Calculated properties

BiTaS4 [No. 88] by r2SCAN+D3(BJ)-ATM (remark: without LO-TO splitting) → top optical phonon 436 cm-1
Zr2N2Se [No. 12] by GGA-PBEsol → highest zone-centre vibration of the computed cell 661.4 cm⁻¹
TlCdFBr2 [No. 11] by rVV10 → lowest optical phonon at the zone centre (negative if imaginary) 34.48 cm⁻¹
SnV3C2Ge2 [Pmm2] by optB88-vdW → net moment 0.2 μB/atom